{"formula": "rhombohedral potassium rubidium yttrium iodide KRb2YI6", "sg": "R-3", "xc": "TPSSh", "ΔE_mix vs. R-3 Rb3YI6 and R-3 K3YI6 [meV/atom]": -1.748}